Calculated properties

1. RbHS (rubidium hydrosulfide) (space group Cmcm), (100) slab, 12.2 Å thick film: PET-OMAD-S (machine-learned potential) surface energy 0.2 J/m2
2. Al₄Ni₃Co (space group Pmmm), Li-on-Ni substitution (Li_{Ni}) (site 2 of 2), substitution level 1/12: r2SCAN meta-GGA (remark: doubtful: the cells may be in different spin or electronic states, so their differences needn't come from the stated change) lattice constant a 2.888 Å, change in volume per atom 1.291 %
3. Mo₄S₂Se₃Te₃ (space group P1), As-on-Te substitution (As_{Te}) (site 3 of 3), substitution level 1/6: MS-B86bl theoretical widest gap near the Fermi level 0.628 eV, theoretical gap between filled and empty levels 0.000 eV
4. ScGe₂ (scandium digermanide) (space group Fddd): DFT (PBEsol) volume 19 Å³/atom
5. Hf₃Si₂ (space group P4/mbm): rMS-RPBEl density of states within about 0.4 eV of the Fermi level 0.655 states/eV per atom
6. LiSi₂As₃ (space group Imm2): PET-MAD-S 1.6 (machine-learned potential) bulk modulus 52 GPa
7. MnCu3Al4 (space group P4/mmm), (110) surface, 8.2 Å film: DFT (PBEsol) density of states within about 0.2 eV of the Fermi level 0.331 states/eV per atom, spin polarisation near the Fermi level -24.68 %, largest spin moment on one atom 2.814 μB
8. AlMo₂W (space group P4₂/mmc), Mn-on-W substitution (Mn_{W}), substitution level 1/8: DFT (PBEsol) density of states within about 0.4 eV of the Fermi level 0.462 states/eV per atom
9. NiBi2O6 (space group P42/mnm), S substituting for O (next to 1 Ni), 1 in 24: r2SCAN meta-GGA density of states within about 0.4 eV of the Fermi level 0.116 states/eV per atom, spin polarisation near the Fermi level 12.12 %, net spin moment of the cell 7.539 μB, largest spin moment on one atom 1.663 μB
10. AlCu₅Pt₄ (space group P1̄): HSE06 hybrid DFT theoretical band gap 0.0 eV
11. PtTe (space group R3̄m), P-on-Pt substitution (P_{Pt}), substitution level 1/14: HSE06 hybrid DFT (remark: doubtful: it includes the strain energy of another functional's geometry) substitution energy 1.7 eV
12. AuK₄Cl₃ (space group Pm3̄m), S-on-Cl substitution (S_{Cl}), substitution level 1/12: r²SCAN+D4 theoretical widest gap near the Fermi level 3.675 eV, theoretical gap between filled and empty levels 0.000 eV
13. GdSI (space group Pmmn), atomically thin sheet, 1 layer thick: r²SCAN+D3(BJ) hole mass (harmonic mean over directions) 0.459 m_e, largest spin moment on one atom 6.768 μB
14. FeZrH (space group Pmma): PET-OMat-S (machine-learned potential) shear modulus (Hill average) 41.64 GPa, Young's modulus (Hill average) 112.8 GPa, Poisson's ratio (Hill average) 0.354, longitudinal speed of sound in a polycrystal 5.093 km/s, transverse speed of sound in a polycrystal 2.418 km/s, elastic Debye temperature 358.7 K
15. Mn2SeSO8 (space group Amm2): MS2 net moment 0.8 μB/atom
16. PtRbCsC₂ (112̄0) (space group P3m1), 5.5 Å thick film: HSE06 hybrid DFT ionization energy 1.5 eV
17. CuCo₄ (101̄1) (space group R3̄m), 8.5 Å thick film: MEAM (force field) surface energy 2.0 J/m2
18. ScTa2Al4 (space group I4/mmm), Cd substituting for Sc, 1 in 4: r²SCAN-L density of states within about 0.4 eV of the Fermi level 0.456 states/eV per atom
19. IrPTe (010) (space group Pca2₁), 18.2 Å thick film: r2SCAN meta-GGA surface energy 0.8 J/m2
20. RaFAt (space group P4/nmm): HSE06 hybrid DFT theoretical smallest direct gap 4.017 eV
21. BiLuBa₂O₆ (space group C2/m), neutral vacant O site (Va_{O}) (5-fold site), pure-element reservoirs, 30-atom supercell: DFT (PBEsol) defect formation energy 2.7 eV
22. AlB₆N₇ (space group C2), Si-on-B substitution (Si_{B}) (site 3 of 3), substitution level 1/24: DFT (PBEsol) (remark: doubtful: the cell isn't fully relaxed) substitution energy 3.5 eV
23. Pd₂PtBa₄ (space group I4̄2d), Au-on-Pt substitution (Au_{Pt}), substitution level 1/4: HSE12 density of states within about 0.4 eV of the Fermi level 0.442 states/eV per atom
24. TiNi (100) (space group Pnma), 10.2 Å thick film: HSEsol (remark: doubtful: it includes the strain energy of another functional's geometry) surface energy 2.5 J/m2
25. Rh₂Mg₂Si (space group P4/mbm): DFT-LDA (remark: doubtful: it includes the strain energy of another functional's geometry) energy of formation -0.7 eV/atom
26. ZrHf₄S₆Se₄ (space group P3m1), As-on-Se substitution (As_{Se}) (site 2 of 4), substitution level 1/12: rVV10 theoretical gap between filled and empty levels 0.000 eV
27. tetragonal strontium titanate, Ce-on-Sr substitution (Ce_{Sr}), substitution level 1/8: r2SCAN meta-GGA substitution energy -0.8 eV
28. CdSr₂O₃ (101̄0) (space group P3̄m1), 15.4 Å thick film: r²SCAN+rVV10 (remark: doubtful: the cells may differ in a second way, such as a distortion that only some of them made, so their differences needn't come from the stated change) surface energy 1.6 J/m2
29. Ni₆MgGe₆ (101̄1) (space group P6/mmm), 3.8 Å thick film: DFT-LDA work function 4.6 eV
30. Mg3Pd2AuGa3 (space group P-62m), neutral Ga vacancy, 27-atom cell: DFT (PBEsol) density of states within about 0.4 eV of the Fermi level 0.347 states/eV per atom
31. MoUC₂ (001) (space group Pnma), 11.0 Å thick film: PBEsol+D3(BJ)-ATM+SOC work function 4.8 eV
32. SnCoMg₂ (space group P6₃/mmc): SevenNet-0 (machine-learned potential) elastic constant C44 39.00 GPa, Poisson's ratio (Hill average) 0.342, longitudinal speed of sound in a polycrystal 5.053 km/s, transverse speed of sound in a polycrystal 2.476 km/s, elastic Debye temperature 314.9 K